With MACE-MPA-0 (machine-learned potential), we obtain for the Ta-Mn-Ga compound TaMn2Ga in Fm-3m a shear modulus (Hill average) of 105.4 GPa, a Young's modulus (Hill average) of 268.9 GPa, an elastic constant C11 of 290.6 GPa, an elastic constant C12 of 153.3 GPa, an elastic constant C44 of 140.6 GPa and a Poisson's ratio (Hill average) of 0.275.
With optPBE-vdW, we obtain for the Zr-Ti-V compound ZrTi2V6 in C2/m (under an applied pressure of 5 GPa) a density of states within about 0.2 eV of the Fermi level of 1.562 states/eV per atom.
With r²SCAN+rVV10, we obtain for La2GeBr2 in R-3m (cell parameters taken from La2SnBr2) a mean electron effective mass of 0.54 electron masses.
With r²SCAN+SOC, we obtain for the barium strontium iridium oxide Ba2SrIrO6 in Fm-3m a net magnetic moment of 0.28 μB per atom.
Calculations on ZrGeO4 in I4_1/amd with r2SCAN yield a mean electron effective mass of 0.63 electron masses.
With PET-OMAD-S (machine-learned potential), we obtain for TaTiW2Si4C8 in Cm a shear modulus (Hill average) of 82.79 GPa, a Young's modulus (Hill average) of 219.8 GPa, a Poisson's ratio (Hill average) of 0.327, a longitudinal speed of sound in a polycrystal of 6.715 km/s, a transverse speed of sound in a polycrystal of 3.402 km/s and an elastic Debye temperature of 500.4 K.
Calculations on the hafnium titanium vanadium selenide HfTiVSe6 in P3m1 with r²SCAN+D3(BJ) yield a net magnetic moment of 0.12 μB per atom.
With HSE06, we obtain for CuSe2F in C222_1 a calculated band gap of 0.00 eV.
With PET-OMAD-S (machine-learned potential), we obtain for Au2In2Te3S in C2 a bulk modulus of 37 GPa.
With BEEF-vdW, we obtain for BaCaMg4As4 in Cmmm a volume of 25.2 Å³ per atom.
With r2SCAN, we obtain for Ba3As2P in P-62m a shear modulus (Hill average) of 18.76 GPa, a Young's modulus (Hill average) of 48.20 GPa, an elastic constant C11 of 58.93 GPa, an elastic constant C12 of 28.39 GPa and an elastic constant C13 of 25.03 GPa.
With HSE06+D3, we obtain for rhombohedral S (biaxial ε∥ = +1.5%, (0001) plane) (remark: doubtful) a mean electron effective mass of 1.28 electron masses.